Simulation summary

Task: estimate the harmonic transition-state theory on rev-vdW-DF2 result for the reaction Ti(N(CH3)2)2Cl2* → Ti(CH3NCH2)(N(CH3)2)Cl2* + H* on Al-terminated Al3Ti(110) precovered with 8.6 Cl per nm² (1.4 nm² cell) (remark: this method missed its lab check on clean surfaces' barriers; the surface itself rearranges; may include a further rebuilding of the surface; the layer is metastable; may be too fast, as any rise to the separated fragments isn't counted).
Answer: log₁₀ of the forward rate constant kf (s⁻¹) at 200 °C -0.8, log₁₀ of the forward rate constant kf (s⁻¹) at 300 °C 1.5, log₁₀ of the forward rate constant kf (s⁻¹) at 400 °C 3.1 and log10 of the reactive sticking probability at 300 °C, assuming no blocking by the layer -11.4

Task: estimate the harmonic transition-state theory on RPBE//rev-vdW-DF2 result for the reaction Si2Cl6* → 2 SiCl3* on Si-terminated Mo3Si(110) precovered with 8.9 Si per nm² (1.35 nm² cell) (remark: the path may rise further; only an estimate, as no saddle converged; may be too fast, as any rise to the separated fragments isn't counted; the reactant is unbound in this method, so this means little).
Answer: log₁₀ of the forward rate constant kf (s⁻¹) at 200 °C 1.5, log₁₀ of the forward rate constant kf (s⁻¹) at 300 °C 3.4 and log₁₀ of the forward rate constant kf (s⁻¹) at 400 °C 4.7

Q: What does harmonic transition-state theory on rev-vdW-DF2 give for the reaction BH2OC(CH3)(CHC(CH3)(O))* → acac* + BH2* on Mo(321) (acac: acetylacetonate) (remark: this method missed its lab check on barriers; a lower, chelated state may have been missed)?
A: The log₁₀ of the forward rate constant kf (s⁻¹) at 200 °C is 8.3, the log₁₀ of the forward rate constant kf (s⁻¹) at 300 °C is 9.1 and the log₁₀ of the forward rate constant kf (s⁻¹) at 400 °C is 9.7.

Q: What does harmonic transition-state theory on rev-vdW-DF2 give for the reaction SiHOC(CF3)(CHC(CF3)(O))* → hfac* + SiH* on Ir(100) (hfac: hexafluoroacetylacetonate) (remark: this method missed its lab check on barriers)?
A: The log₁₀ of the forward rate constant kf (s⁻¹) at 200 °C is 8.7, the log₁₀ of the forward rate constant kf (s⁻¹) at 300 °C is 9.4, the log₁₀ of the forward rate constant kf (s⁻¹) at 400 °C is 9.9 and the log10 of the backward rate constant in site⁻¹ s⁻¹ at 300 °C and unit coverages is 3.2.

Q: What does harmonic transition-state theory on optB88-vdW//rev-vdW-DF2 give for the dissociation of Ru(acac)3* into Ru(acac)2* and acac* on Ru(10-15) with 10.6 preadsorbed B atoms per nm² (1.69 nm² cell, acac: acetylacetonate) (remark: the same calculation in rev-vdW-DF2 missed its lab check on clean surfaces' barriers; the surface itself rearranges; the program warned about an electronic state; the search may have missed a lower arrangement of the layer; DFT didn't follow the whole path; may be too fast, as any rise to the separated fragments isn't counted)?
A: The log₁₀ of the forward rate constant kf (s⁻¹) at 200 °C is 6.7, the log₁₀ of the forward rate constant kf (s⁻¹) at 300 °C is 8.0 and the log₁₀ of the forward rate constant kf (s⁻¹) at 400 °C is 8.9.

Q: What does harmonic transition-state theory on optB88-vdW//rev-vdW-DF2 give for the Co(CO)4* → Co(CO)3* + CO* step on a mixed Co/Si-terminated CoSi(100) slab carrying 5.1 co-adsorbed CH3 per nm² (periodic surface cell of 1.17 square nanometres) (remark: the same calculation in rev-vdW-DF2 missed its lab check on clean surfaces' barriers; a pose with a barely broken bond is lower; an adsorbed state may be short-lived; it may split as it lands; the barrier may be too low, as DFT didn't follow the whole path; no saddle was found on the path; may be too fast, as any rise to the separated fragments isn't counted)?
A: The log₁₀ of the forward rate constant kf (s⁻¹) at 200 °C is 11.5, the log₁₀ of the forward rate constant kf (s⁻¹) at 300 °C is 11.8 and the log₁₀ of the forward rate constant kf (s⁻¹) at 400 °C is 12.0.

Q: What does harmonic transition-state theory on optB88-vdW//rev-vdW-DF2 give for the reaction Hf(MeCp)2(NH)* + H* → Hf(MeCp)(NH)* + MeCpH* on Hf/N-terminated HfN(100) (MeCpH: 1-methylcyclopentadiene) (remark: the same calculation in rev-vdW-DF2 missed its lab check on barriers; an adsorbate's ring lies on the surface, and has nearly left its metal; the barrier may be far too high, as the path may not begin at the reactant's lowest pose; only an estimate, as no saddle converged)?
A: The lg(kf/s⁻¹) at 200 °C, site-normalised, unit coverages is -3.8, the lg(kf/s⁻¹) at 300 °C, site-normalised, unit coverages is -0.9 and the lg(kf/s⁻¹) at 400 °C, site-normalised, unit coverages is 1.2.

Task: estimate the harmonic transition-state theory on optB88-vdW//rev-vdW-DF2 result for the reaction N2H4* → 2 NH2* on Rh(111) precovered with 1.3 hfac per nm² (1.57 nm² cell, hfac: hexafluoroacetylacetonate) (remark: the same calculation in rev-vdW-DF2 missed its lab check on clean surfaces' barriers).
Answer: log₁₀ of the forward rate constant kf (s⁻¹) at 200 °C 9.0, log₁₀ of the forward rate constant kf (s⁻¹) at 300 °C 9.9, log₁₀ of the forward rate constant kf (s⁻¹) at 400 °C 10.5 and log10 of the backward rate constant in site⁻¹ s⁻¹ at 300 °C and unit coverages -0.8

Q: What does harmonic transition-state theory on r2SCAN+rVV10//rev-vdW-DF2 give for SiI2OH(ads) → SiI2(ads) + OH(ads) on Mo5Si3(110) with Si termination (remark: the same calculation in rev-vdW-DF2 missed its lab check on barriers)?
A: The log₁₀ of the forward rate constant kf (s⁻¹) at 200 °C is 6.8, the log₁₀ of the forward rate constant kf (s⁻¹) at 300 °C is 7.9, the log₁₀ of the forward rate constant kf (s⁻¹) at 400 °C is 8.7 and the log10 of the backward rate constant in site⁻¹ s⁻¹ at 300 °C and unit coverages is 7.0.

Q: What does harmonic transition-state theory on r2SCAN+rVV10//rev-vdW-DF2 give for the reaction PF* → F* + P* on Co/Si-terminated CoSi2(110) (remark: the same calculation in rev-vdW-DF2 missed its lab check on barriers)?
A: The log₁₀ of the forward rate constant kf (s⁻¹) at 200 °C is 8.0, the log₁₀ of the forward rate constant kf (s⁻¹) at 300 °C is 8.8, the log₁₀ of the forward rate constant kf (s⁻¹) at 400 °C is 9.3 and the log10 of the backward rate constant in site⁻¹ s⁻¹ at 300 °C and unit coverages is -3.5.

Q: What does harmonic transition-state theory on rev-vdW-DF2 give for the reaction Al(CH3)2F* → Al(CH3)2* + F* on Pt(111) (remark: this method missed its lab check on barriers; a bond is so stretched that an adsorbate may be little more than its pieces; the barrier may be far too high, as the path may not begin at the reactant's lowest pose; a reactant or product has no intact minimum)?
A: The log₁₀ of the forward rate constant kf (s⁻¹) at 200 °C is -4.3, the log₁₀ of the forward rate constant kf (s⁻¹) at 300 °C is -1.3 and the log₁₀ of the forward rate constant kf (s⁻¹) at 400 °C is 0.8.

Q: What does harmonic transition-state theory on r2SCAN+rVV10//rev-vdW-DF2 give for the reaction NiCp(NO)* → Ni(NO)* + (Cp)* on Si-terminated NiSi2(111) precovered with 5.2 CH3 per nm² (1.15 nm² cell) (remark: the same calculation in rev-vdW-DF2 missed its lab check on clean surfaces' barriers; may be too fast, as any rise to the separated fragments isn't counted)?
A: The log₁₀ of the forward rate constant kf (s⁻¹) at 200 °C is -0.6, the log₁₀ of the forward rate constant kf (s⁻¹) at 300 °C is 1.8, the log₁₀ of the forward rate constant kf (s⁻¹) at 400 °C is 3.5 and the log10 of the reactive sticking probability at 300 °C, assuming no blocking by the layer is -4.6.

Task: estimate the harmonic transition-state theory on optB88-vdW//rev-vdW-DF2 result for the reaction AlH2(iPr-amd)* → AlH2* + iPr-amd* on Co(0001) (iPr-amd: N,N'-diisopropylacetamidinate) (remark: the same calculation in rev-vdW-DF2 missed its lab check on barriers; only an estimate, as no saddle converged; a reactant or product has no intact minimum; further bonds break past the saddle).
Answer: log₁₀ of the forward rate constant kf (s⁻¹) at 200 °C -3.2, log₁₀ of the forward rate constant kf (s⁻¹) at 300 °C -0.6, log₁₀ of the forward rate constant kf (s⁻¹) at 400 °C 1.2 and reactive sticking coefficient at 300 °C (log10) -1.6

Task: estimate the harmonic transition-state theory on RPBE//rev-vdW-DF2 result for the reaction Al(C2H5)3Cl* + ZrCpCl2* → Zr(C2H5)CpCl2* + Al(C2H5)2Cl* on Al-terminated D023-ZrAl3(110) (remark: further bonds break past the saddle).
Answer: lg(kf/s⁻¹) at 200 °C, site-normalised, unit coverages -9.0, lg(kf/s⁻¹) at 300 °C, site-normalised, unit coverages -5.5 and lg(kf/s⁻¹) at 400 °C, site-normalised, unit coverages -3.0

Q: What does harmonic transition-state theory on optB88-vdW//rev-vdW-DF2 give for the surface reaction CH2CNH_ads → CH2CN_ads + H_ads on NiSi(010) terminated by both Ni and Si atoms (axis convention b < a < c) (remark: the same calculation in rev-vdW-DF2 missed its lab check on barriers)?
A: The log₁₀ of the forward rate constant kf (s⁻¹) at 200 °C is 0.1, the log₁₀ of the forward rate constant kf (s⁻¹) at 300 °C is 2.3, the log₁₀ of the forward rate constant kf (s⁻¹) at 400 °C is 3.9, the log10 of the backward rate constant in site⁻¹ s⁻¹ at 300 °C and unit coverages is 4.4 and the reactive sticking coefficient at 300 °C (log10) is 0.0.

Q: What does harmonic transition-state theory on optB88-vdW//rev-vdW-DF2 give for the reaction SiCl3F* → SiCl2F* + Cl* on Si/Ti-terminated C54-TiSi2(131) (axes a < b < c) (remark: the same calculation in rev-vdW-DF2 missed its lab check on barriers)?
A: The log₁₀ of the forward rate constant kf (s⁻¹) at 200 °C is 10.1, the log₁₀ of the forward rate constant kf (s⁻¹) at 300 °C is 10.5, the log₁₀ of the forward rate constant kf (s⁻¹) at 400 °C is 10.9, the log10 of the backward rate constant in site⁻¹ s⁻¹ at 300 °C and unit coverages is -11.0 and the reactive sticking coefficient at 300 °C (log10) is 0.0.

Task: estimate the harmonic transition-state theory on RPBE//rev-vdW-DF2 result for the elementary step Al(C2H5)3I* → Al(C2H5)2I* + C2H5* over Al/Cu-terminated η2-CuAl(001) with lattice axes ordered b < c < a.
Answer: log₁₀ of the forward rate constant kf (s⁻¹) at 200 °C 10.3, log₁₀ of the forward rate constant kf (s⁻¹) at 300 °C 10.9, log₁₀ of the forward rate constant kf (s⁻¹) at 400 °C 11.3 and log10 of the backward rate constant in site⁻¹ s⁻¹ at 300 °C and unit coverages 5.2

Q: What does harmonic transition-state theory on rev-vdW-DF2 give for the reaction H2* → 2 H* on Si-terminated PtSi(011) (axes b < a < c) precovered with 5.1 H per nm² (1.58 nm² cell) (remark: this method missed its lab check on clean surfaces' barriers)?
A: The log₁₀ of the forward rate constant kf (s⁻¹) at 200 °C is 3.0, the log₁₀ of the forward rate constant kf (s⁻¹) at 300 °C is 4.2, the log₁₀ of the forward rate constant kf (s⁻¹) at 400 °C is 5.0, the log10 of the backward rate constant in site⁻¹ s⁻¹ at 300 °C and unit coverages is 8.6 and the log10 of the reactive sticking probability at 300 °C, assuming no blocking by the layer is -7.6.

Q: What does harmonic transition-state theory on RPBE//rev-vdW-DF2 give for CH3CCHCCH2* dissociation to CH2CCHCCH2* + H* over Al-precovered, Al-terminated RuAl(100) (7.4 adatoms/nm²) (periodic surface cell of 1.07 square nanometres)?
A: The log₁₀ of the forward rate constant kf (s⁻¹) at 200 °C is -2.5, the log₁₀ of the forward rate constant kf (s⁻¹) at 300 °C is 0.1, the log₁₀ of the forward rate constant kf (s⁻¹) at 400 °C is 1.9 and the log10 of the backward rate constant in site⁻¹ s⁻¹ at 300 °C and unit coverages is 2.7.

Q: What does harmonic transition-state theory on RPBE//rev-vdW-DF2 give for the dissociation of adsorbed Al(N(CH3)2)F into adsorbed AlF and N(CH3)2 on Al-terminated Ni2Al3(10-11)?
A: The log₁₀ of the forward rate constant kf (s⁻¹) at 200 °C is 5.2, the log₁₀ of the forward rate constant kf (s⁻¹) at 300 °C is 6.6, the log₁₀ of the forward rate constant kf (s⁻¹) at 400 °C is 7.6 and the log10 of the backward rate constant in site⁻¹ s⁻¹ at 300 °C and unit coverages is 2.6.

Q: What does harmonic transition-state theory on RPBE//rev-vdW-DF2 give for the reaction Ti(CH2)(CH3)Cp2* → Ti(CH3)Cp2* + CH2* on N/Ti-terminated TiN(100) (remark: the barrier may be too low, as DFT didn't follow the whole path)?
A: The log₁₀ of the forward rate constant kf (s⁻¹) at 200 °C is -0.6, the log₁₀ of the forward rate constant kf (s⁻¹) at 300 °C is 1.8, the log₁₀ of the forward rate constant kf (s⁻¹) at 400 °C is 3.4 and the log10 of the backward rate constant in site⁻¹ s⁻¹ at 300 °C and unit coverages is 13.1.

Q: What does harmonic transition-state theory on rev-vdW-DF2 give for SiH3N(CH3)2* → SiH2N(CH3)2* + H* on NbSi2(10-12), Si-terminated, 3.9 CH3O nm⁻² precoverage (periodic surface cell of 1.53 square nanometres) (remark: this method missed its lab check on clean surfaces' barriers; an adsorbed state may be short-lived; the layer rearranges into a higher form than its reference, and a lower one may exist; may be too fast, as any rise to the separated fragments isn't counted)?
A: The log₁₀ of the forward rate constant kf (s⁻¹) at 200 °C is 12.2, the log₁₀ of the forward rate constant kf (s⁻¹) at 300 °C is 12.3 and the log₁₀ of the forward rate constant kf (s⁻¹) at 400 °C is 12.5.

Task: estimate the harmonic transition-state theory on RPBE//rev-vdW-DF2 result for the reaction Al(EtCp)I2* → AlI2* + (EtCp)* on Al/Ir-terminated IrAl(110) (remark: an adsorbate's ring lies on the surface, and has nearly left its metal; further bonds break past the saddle).
Answer: log₁₀ of the forward rate constant kf (s⁻¹) at 200 °C 6.1, log₁₀ of the forward rate constant kf (s⁻¹) at 300 °C 7.4 and log₁₀ of the forward rate constant kf (s⁻¹) at 400 °C 8.3

Task: estimate the harmonic transition-state theory on optB88-vdW//rev-vdW-DF2 result for the reaction Si3H8* → SiH3SiH2* + SiH3* on Ru/Si-terminated CsCl-type RuSi(110) precovered with 3.1 PF3 per nm² (periodic surface cell of 0.97 square nanometres) (remark: the same calculation in rev-vdW-DF2 missed its lab check on clean surfaces' barriers; an adsorbate has partly split; it may split as it lands; the saddle has no imaginary mode on a rigid slab; the barrier may be too low, as DFT didn't follow the whole path).
Answer: log₁₀ of the forward rate constant kf (s⁻¹) at 200 °C 1.3, log₁₀ of the forward rate constant kf (s⁻¹) at 300 °C 3.3 and log₁₀ of the forward rate constant kf (s⁻¹) at 400 °C 4.6

Q: What does harmonic transition-state theory on optB88-vdW//rev-vdW-DF2 give for the reaction AlH3(N(CH3)3)* → AlH3* + N(CH3)3* on Al-terminated Al3Ta(110) precovered with 7.2 Br per nm² (periodic surface cell of 1.4 square nanometres) (remark: the same calculation in rev-vdW-DF2 missed its lab check on clean surfaces' barriers; the surface itself rearranges; the layer has a lower arrangement that the search missed; may include a further rebuilding of the surface; the saddle is mainly another motion than the bond's breaking; may be too fast, as any rise to the separated fragments isn't counted)?
A: The log₁₀ of the forward rate constant kf (s⁻¹) at 200 °C is 4.3, the log₁₀ of the forward rate constant kf (s⁻¹) at 300 °C is 5.8 and the log₁₀ of the forward rate constant kf (s⁻¹) at 400 °C is 6.8.

Task: estimate the harmonic transition-state theory on RPBE//rev-vdW-DF2 result for N(CH3)2 ligand loss, Al(N(CH3)2)2(C5H5)(ads) → Al(N(CH3)2)(C5H5)(ads) + N(CH3)2(ads), on the Al-terminated NiAl(100) surface (remark: an adsorbate's ring lies on the surface, and has nearly left its metal).
Answer: log₁₀ of the forward rate constant kf (s⁻¹) at 200 °C 5.9, log₁₀ of the forward rate constant kf (s⁻¹) at 300 °C 7.3, log₁₀ of the forward rate constant kf (s⁻¹) at 400 °C 8.2 and log10 of the backward rate constant in site⁻¹ s⁻¹ at 300 °C and unit coverages 3.8

Task: estimate the harmonic transition-state theory on r2SCAN+rVV10//rev-vdW-DF2 result for the reaction CH3* → CH2* + H* on Si-terminated tetragonal WSi2(112) precovered with 4.8 CH3 per nm² (1.24 nm² cell) (remark: the same calculation in rev-vdW-DF2 missed its lab check on clean surfaces' barriers; the surface itself rearranges).
Answer: log₁₀ of the forward rate constant kf (s⁻¹) at 200 °C 9.5, log₁₀ of the forward rate constant kf (s⁻¹) at 300 °C 10.0, log₁₀ of the forward rate constant kf (s⁻¹) at 400 °C 10.4 and log10 of the backward rate constant in site⁻¹ s⁻¹ at 300 °C and unit coverages 4.8

Q: What does harmonic transition-state theory on r2SCAN+rVV10//rev-vdW-DF2 give for the decomposition of SiH2Br2* into SiH2Br* and Br* over the Mo/Si-terminated (110) facet of MoSi2 in its tetragonal phase (remark: the same calculation in rev-vdW-DF2 missed its lab check on barriers; it probably has a faster way to split; the saddle is mainly another motion than the bond's breaking)?
A: The log₁₀ of the forward rate constant kf (s⁻¹) at 200 °C is 9.9, the log₁₀ of the forward rate constant kf (s⁻¹) at 300 °C is 10.4, the log₁₀ of the forward rate constant kf (s⁻¹) at 400 °C is 10.6, the log10 of the backward rate constant in site⁻¹ s⁻¹ at 300 °C and unit coverages is 8.5 and the reactive sticking coefficient at 300 °C (log10) is 0.0.

Task: estimate the harmonic transition-state theory on r2SCAN+rVV10//rev-vdW-DF2 result for the elementary step Si3H8* → SiH3SiHSiH3* + H* on the F-precovered (10.1 per nm²) Si-terminated RhSi(011) surface of MnP type, axes b < a < c (periodic surface cell of 1.58 square nanometres) (remark: the same calculation in rev-vdW-DF2 missed its lab check on clean surfaces' barriers; the surface itself rearranges; the layer rearranges into a lower form than its reference; the layer has a lower arrangement that the search missed; counts from the reactant's rearranged layer; the top may be too high, as its layer is in a higher form than the reactant's; may include a further rebuilding of the surface; DFT didn't follow the whole path).
Answer: log₁₀ of the forward rate constant kf (s⁻¹) at 200 °C 11.3, log₁₀ of the forward rate constant kf (s⁻¹) at 300 °C 11.6 and log₁₀ of the forward rate constant kf (s⁻¹) at 400 °C 11.8

Q: What does harmonic transition-state theory on r2SCAN+rVV10//rev-vdW-DF2 give for the reaction Co(CO)3(NO)* → Co(CO)2(NO)* + CO* on Al/Co-terminated CoAl(110) precovered with 2.2 CH3CH(CH2)CH3 per nm² (0.91 nm² cell) (remark: the same calculation in rev-vdW-DF2 missed its lab check on clean surfaces' barriers; an adsorbed state may be short-lived; it may split as it lands; the saddle is mainly another motion than the bond's breaking; the slab's lower magnetic state isn't used; may be too fast, as any rise to the separated fragments isn't counted)?
A: The log₁₀ of the forward rate constant kf (s⁻¹) at 200 °C is 12.4, the log₁₀ of the forward rate constant kf (s⁻¹) at 300 °C is 12.5 and the log₁₀ of the forward rate constant kf (s⁻¹) at 400 °C is 12.5.

Q: What does harmonic transition-state theory on optB88-vdW//rev-vdW-DF2 give for the reaction Ti(N(CH3)2)2* → Ti(CH3NCH2)(N(CH3)2)* + H* on Si/Ti-terminated Ti5Si3(0001) (remark: the same calculation in rev-vdW-DF2 missed its lab check on barriers; the program warned about an electronic state)?
A: The log₁₀ of the forward rate constant kf (s⁻¹) at 200 °C is 13.0, the log₁₀ of the forward rate constant kf (s⁻¹) at 300 °C is 13.1, the log₁₀ of the forward rate constant kf (s⁻¹) at 400 °C is 13.1 and the log10 of the backward rate constant in site⁻¹ s⁻¹ at 300 °C and unit coverages is -2.1.

Task: estimate the harmonic transition-state theory on optB88-vdW//rev-vdW-DF2 result for the reaction Ti(CH3)Cl3* → Ti(CH3)Cl2* + Cl* on Al-terminated γ-TiAl(110) precovered with 17.5 Al per nm² (1.37 nm² cell) (remark: the same calculation in rev-vdW-DF2 missed its lab check on clean surfaces' barriers; DFT didn't follow the whole path; may be too fast, as any rise to the separated fragments isn't counted).
Answer: log₁₀ of the forward rate constant kf (s⁻¹) at 200 °C 11.4, log₁₀ of the forward rate constant kf (s⁻¹) at 300 °C 11.6, log₁₀ of the forward rate constant kf (s⁻¹) at 400 °C 11.7 and reactive sticking coefficient at 300 °C (log10) -0.2